tetragonal Pt2ZrSi2 (P4/nmm), (100) slab, 7.8 Å slab
functional: r2SCAN
electronic density of states near the Fermi level (within about 0.2 eV): 0.415 states/eV per atom

Ca3Cu4Si2 (C2/m), (010) surface, 4.0 Å film
functional: SG4
electronic density of states near the Fermi level (within about 0.2 eV): 0.565 states/eV per atom

monoclinic Sn4Zn2Sr3 (C2/m), (110) slab, 8.7 Å slab
functional: BEEF-vdW
electronic density of states near the Fermi level (within about 0.2 eV): 0.492 states/eV per atom

orthorhombic Zn3ScMg (Cmcm), (001) slab, 8.7 Å slab
functional: r2SCAN+rVV10
electronic density of states near the Fermi level (within about 0.2 eV): 0.697 states/eV per atom

monoclinic Au6Zr2Sc (C2/m), (010) slab, 23.0 Å slab
functional: vdW-DF3-opt2
electronic density of states near the Fermi level (within about 0.2 eV): 0.490 states/eV per atom

Rh5Nb, (100) slab, thickness ~8 Å, Mo replacing the outermost Nb atoms
functional: rev-vdW-DF2
electronic density of states near the Fermi level (within about 0.2 eV): 1.397 states/eV per atom

hexagonal Fe3As (P6_3/mmc), (0001) slab, 10.5 Å slab
functional: HSE03
electronic density of states near the Fermi level (within about 0.2 eV): 0.320 states/eV per atom
electron spin polarization in an energy window around EF: -44.09 %
maximum atom-resolved spin moment: 3.248 Bohr magnetons

Ir4In2CaGe4, (001) slab, roughly 13 angstroms thick, using the ordered phase's crystallographic axes, outermost germanium atoms replaced by silicon
functional: LDA
electronic density of states near the Fermi level (within about 0.2 eV): 0.470 states/eV per atom

ScInO (R-3m), (10-11) surface, 11.8 Å film
functional: LDA
remark: doubtful
electronic density of states near the Fermi level (within about 0.2 eV): 0.289 states/eV per atom

trigonal Nb3S4 (P-3m1), isolated sheet, layer count 2
functional: r2SCAN+D3(BJ)-ATM+SOC
electronic density of states near the Fermi level (within about 0.2 eV): 0.275 states/eV per atom

GaAg2SrS4, (100) slab, roughly 10 angstroms thick, using the ordered phase's crystallographic axes, outermost sulfur atoms replaced by selenium
functional: PBEsol
electronic density of states near the Fermi level (within about 0.2 eV): 0.444 states/eV per atom

tetragonal Au4VHf (P4/mmm), (101) slab, 12.8 Å slab
functional: PBEsol
electronic density of states near the Fermi level (within about 0.2 eV): 0.823 states/eV per atom
electron spin polarization in an energy window around EF: 31.92 %
maximum atom-resolved spin moment: 2.066 Bohr magnetons